Calculated properties

According to r2SCAN, Ca2NiZn4Ga3 (space group P-4m2) has an occupation n_3d per Ni atom of 9.0, an E_F-referenced center of mass of the occupied Ni 3d partial DOS of -1.42 eV, an occupation n_3d per Zn atom of 9.9, an E_F-referenced center of mass of the occupied Zn 3d partial DOS of -7.52 eV, an occupation n_4s per Ga atom of 1.6 and an E_F-referenced center of mass of the occupied Ga 4s partial DOS of -6.56 eV. At the r2SCAN level, Ca3YAl8 (space group R3m) shows an occupation n_4d per Y atom of 2.3, an E_F-referenced center of mass of the occupied Y 4d partial DOS of -1.87 eV, an occupation n_3p per Al atom of 2.5 and an E_F-referenced center of mass of the occupied Al 3p partial DOS of -2.90 eV. At the r2SCAN level, Ba6MgZn2 (space group Immm) shows an occupation n_5p per Ba atom of 6.0, an E_F-referenced center of mass of the occupied Ba 5p partial DOS of -14.54 eV, an occupation n_3d per Zn atom of 10 and an E_F-referenced center of mass of the occupied Zn 3d partial DOS of -7.24 eV. According to r2SCAN, MgRhAsO6 (space group P-31c) has an occupation n_4d per Rh atom of 6.8, a normalized first moment of the occupied Rh 4d projected density of states about the VBM of -3.82 eV, an occupation n_4s per As atom of 0.6, a normalized first moment of the occupied As 4s projected density of states about the VBM of -9.78 eV, an occupation n_4p per As atom of 1.1 and a normalized first moment of the occupied As 4p projected density of states about the VBM of -6.25 eV.